rev-vdW-DF2 predicts that an ordered monolayer of the carboxylic acid C13H10O2 (R-COOH → RCOO* + H*, R = biphenyl-4-yl, H* on a surface anion) on clean GaN(10$\bar{1}$0) (grafting density 4.06 molecules/nm², 2 per simulation cell) (remark: not checked against measurements) has a monolayer formation energy per molecule from the uncoated substrate and the vapor (negative values favorable) of -3.79 eV and a reaction energy per unit area relative to the uncoated surface and gas-phase molecules (negative = favorable) of -15.4 eV/nm².
DFT-r2SCAN predicts that an O atom (bonded to 1 In and 3 Zn; to 2 In and 2 Zn without the defect; 1.51 Å from the defect) at an O vacancy (charge +2; the missing O was bonded to 1 In and 3 Zn; nearest metals Zn at 1.9 Å, Zn at 2.3 Å, In at 2.3 Å, Zn at 2.6 Å and Zn at 2.9 Å) in amorphous In-Zn oxide (In:Zn = 1:2) (remark: such values missed their lab check; a learned potential made the glass; the sign means little, as η is near 1) has a ¹⁷O quadrupole coupling constant (C_Q) of 3.07 MHz and a η (EFG) of 0.92.
DFT-HSE06 predicts that a Zn$_{Si}$ center in 4H-SiC (space group #186) (Si(h) site, M = 2 μB (q = 0) and 1 μB (q = -1), metastable geometry in the 0 and -1 charge states) (remark: the spin is unsure) has a ΔQ (0/-1) of 0.93 amu^½ Å and a largest shift in atomic position between the relaxed 0 and -1 charge states of 0.08 Å.
optB88-vdW//rev-vdW-DF2 predicts that Rh(cyclo[CCH$_2$CH$_2$CHCHCH$_2$CH$_2$CH])(EtC5H4) on Rh(100) (remark: the same calculation in rev-vdW-DF2 missed its lab check; an adsorbate's ring lies on the surface, and has nearly left its metal; some starts fell apart, so it may be short-lived) has an energy of formation from Rh(s), CH$_4$(g) and H$_2$(g) of 11.48 eV.
transition-state theory on r²SCAN+rVV10 predicts that the reaction Al-O + HF → Al-F + H-O of one molecule with one Al-O bond in amorphous MgAl2O4 (at one 1.76 Å bond picked for a low transition state, with the attacked Al bonded to 4 O, and the leaving O to 2 Al and 1 Mg at angles of 109° and 151° to the bond) (remark: not checked against measurements; a learned potential made the glass; other bonds change too; may be several orders of magnitude too high; the search is unsure in glasses with a metal; rough, as the saddle's unstable mode wasn't resolved; the attacked bond doesn't fully break; a higher saddle may lie on the way; no tunnelling or back reaction) has a log₁₀ of the pseudo-first-order rate constant per bond in s⁻¹, in equilibrium with gas at 1 bar and 25 °C of 10.6.
r²SCAN + one-dimensional multiphonon theory with HSE06 coupling gives a Mo$_{Ga}$ center in β-Ga$_2$O$_3$ (space group #12) (Ga site, CN = 6 (O), d$_{avg}$ = 2.00 Å, M = 1 μB (q = +2), 2 μB (q = +1)) (remark: the host also self-traps holes; other routes probably dominate; the repulsion is overstated; such values missed their lab check badly, and real capture can be far faster) a hole trapping cross-section at room temperature, direct multiphonon mechanism, trap charge +1 before capture of 5.2e-22 cm².
HSE06 on r²SCAN geometries predicts that an O atom (neighbours Ga at 1.85 Å (which has 3 O), Zn at 1.93 Å (5 O), In at 2.07 Å (5 O); 2.33 Å from the defect) at an O vacancy (charge 0; the missing O was bonded to 1 In and 2 Ga; nearest metals Ga at 1.1 Å, Ga at 1.7 Å, In at 2.6 Å, In at 3.0 Å and Zn at 3.3 Å) in amorphous In-Ga-Zn oxide (In:Ga:Zn = 2:1:1) (remark: such values missed their lab check; a learned potential made the glass; the sign means little, as η is near 1) has a ¹⁷O quadrupole coupling constant (C_Q) of -2.33 MHz and a η (EFG) of 0.95.
HSE06 (partly with r²SCAN force constants) + T-matrix predicts that W on Al's site in zinc-blende AlP (space group F-43m) (charge +1, 2 unpaired electrons) (remark: not checked against measurements; the defect's scattering is probably a little low; a charged defect's resonance can depend on the cell's size; leaves out scattering by the defect's spin or reorientation) has a lowest resonant phonon-scattering frequency, sharp or broad, from the scattering phase shifts of 2.3 THz.
PBE0-D3(BJ)//ωB97X-D3(BJ) predicts that the gas-phase protolysis BHBr2 + H2 → BH2Br + HBr has a ΔH of reaction at 298 K of 67.4 kJ mol⁻¹.
transition-state theory with Eckart tunneling on r²SCAN-D4//ωB97X-D3(BJ) predicts that the homogeneous gas reaction in which GaF$_3$ and SiCl(CH$_3$)$_3$ swap ligands to yield GaClF$_2$ and SiF(CH$_3$)$_3$ (remark: not checked against measurements; overstated, as the saddle lies below the reactants) has a common logarithm of the high-pressure limiting rate coefficient in cm³ molecule⁻¹ s⁻¹ at 100 °C of -10.0, a common logarithm of the high-pressure limiting rate coefficient in cm³ molecule⁻¹ s⁻¹ at 200 °C of -10.8, a common logarithm of the high-pressure limiting rate coefficient in cm³ molecule⁻¹ s⁻¹ at 300 °C of -11.5 and a common logarithm of the high-pressure limiting rate coefficient in cm³ molecule⁻¹ s⁻¹ at 400 °C of -11.9.
r²SCAN+rVV10 gives the reaction Se-Se + H2S → Se-SH + H-Se of one molecule with one Se-Se bond in amorphous GeSe2 (at one 2.34 Å bond picked for a low transition state and for a low product, with the attacked Se bonded to 1 Se and 1 Ge, and the leaving Se to 1 Se and 1 Ge at an angle of 101° to the bond, in the product) (remark: a learned potential made the glass) a Bader charge on Se at the site of attack of -0.10 e, a q$_{Bader}$(leaving Se) of -0.17 e, a partial charge (Bader) on the molecule's S of -0.12 e and a Bader charge on the transferred H atom of -0.04 e.
ωB97M-V/SMD//B3LYP-D4 predicts that the aqueous reaction in which HCl breaks the Sn-O bond of the Sn(OH)$_3$-OSn(OH)$_2$CH$_3$ cluster (a model for a tin-oxo metal oxide resist) (pathway with the new ligand coordinating to the metal first, 3 additional explicit waters, preformed etchant complex at 1 mol/L) (remark: this method missed its lab check; includes the metal's uptake of water; the metal may hold too few waters; forms with a further bridge, which can be much lower, were left out) has a free energy of the pre-reaction complex with respect to the isolated reactants at 25 °C of -75.6 kJ mol⁻¹ and a ΔG$_{TS1}$ relative to the sum of the isolated reactants (Sn–Cl bond making, T = 25 °C) of -44.0 kJ mol⁻¹.